amorphous SiO₂ with 4.1×10¹⁴ OH/cm², reaction Ru(tmm)(CO)3 → Ru(tmm)(CO)2* + CO (Ru(tmm)(CO)3 = tricarbonyl(trimethylenemethane)ruthenium) at a full inhibitor layer of trimethoxy(propyl)silane (bound by Si(nPr)(OMe)3 + H* → SiC5H13O2* + CH4O; 2.8 per nm²), 1.45 nm² cell
functional: r2SCAN+rVV10
remark: not checked against measurements; a structure isn't fully relaxed; from a constrained structure, not a true saddle; one patch of a glass that a learned potential made; the slab has a lower form
ΔE‡ relative to the separated reactants: 6.07 eV
transition-state energy relative to the adsorbed state: 6.52 eV
TS energy on the inhibited surface relative to that on the uninhibited surface, each at its best site: 5.04 eV

amorphous InGaZnO4 (cooled at 270 K/ps), O atom (bonded to 3 In and 1 Zn; 2.98 Å from the defect) at interstitial H (charge -1; as a hydroxyl; nearest metals Zn at 2.6 Å, Zn at 2.7 Å, Zn at 2.8 Å, In at 2.9 Å and In at 3.3 Å)
functional: HSE06 on r2SCAN geometries
remark: such values missed their lab check; a learned potential made the glass; metals trap two of the electrons, and in HSE06 such forms are almost never as stable as charge +1; includes a lasting rearrangement of the glass
¹⁷O quadrupole coupling C_Q (eQV_zz/h): -1.91 MHz